Simulation summary

Sn3PtS8 in No. 10 by HSE06+D3 -> volume 22 Å³/atom
CrPd3Au(001) slab in No. 15, 6.8 Å thick film by hybrid DFT (HSE06) (remark: not the ground state) -> calculated band gap Eg 0.0 eV
IrCo2NiGa4 in No. 166 by PET-OMat-S (machine-learned potential) -> incompressibility 162 GPa
Ba2GeO2S2(010) slab in No. 11, 15.3 Å thick film by hybrid DFT (HSE06) -> calculated band gap Eg 4.3 eV
Ni2PO5 in Fddd, neutral Ni-on-P antisite, 32-atom cell by DFT (LDA) -> near-Fermi-level density of states (DOS, window half-width ≈ 0.4 eV) 0.485 states/eV per atom, spin polarisation near the Fermi level -2.07 %, net spin magnetic moment per cell 0.919 μB, largest single-site spin moment (m_max) 0.914 μB
Rb2NiCl5(100) slab in No. 107, 10.5 Å thick film by r2SCAN+rVV10 -> net magnetization 0.1 μB/atom
CsNiBr3(11-20) slab in No. 194, 11.1 Å thick film by HISS -> largest single-site spin moment (m_max) 1.694 μB
AgS2(001) slab in No. 205, 15.3 Å thick film by hybrid DFT (HSE06) -> near-Fermi-level density of states (DOS, window half-width ≈ 0.2 eV) 0.393 states/eV per atom
TaMoCo3Al7 in No. 1, silicon replacing aluminum (next to 10 Al, 1 Mo and 1 Ta), 1 of 21 replaced by DFT (r2SCAN) -> a 4.829 angstrom, lattice constant b 4.844 angstrom, c-axis length 8.711 angstrom, mean dopant–neighbour distance over the 12 closest atoms 2.810 angstrom, relative change in volume per atom -0.515 %
NbPd3Zn2 in No. 123, titanium replacing niobium, 1 of 4 replaced by PET-OMAD-S (machine-learned potential) -> substitution energy -0.4 eV
Cu2HgSiSe2Te2 in Aem2 by MACE-MPA-0+D3(BJ) (machine-learned potential) -> volume 25 Å³/atom
YAuO2 in No. 166, neutral yttrium interstitial, 28-atom simulation cell, with respect to the elemental phases by hybrid DFT (HSE06) (remark: doubtful: it includes the strain energy of another functional's geometry) -> E_f -0.8 eV